Crystal  Symmetry  System  Theory  Result
AgBi8Sc7B16O48  P1  -  r2SCANh  calculated band gap with SOC 1.44 eV; density 5.51 g/cm3; decomposition energy (negative if stable) 21 meV per atom
AlNi2Si(110)  P4/mmm  spin-unpolarized  DFT (r2SCAN)  surface energy γ 1.31 J/m2